DFT results

Q: What does r²SCAN give for orthorhombic B₂AsP (Pna2₁, no. 33)?
A: The net magnetic moment is 0.00 μB per atom.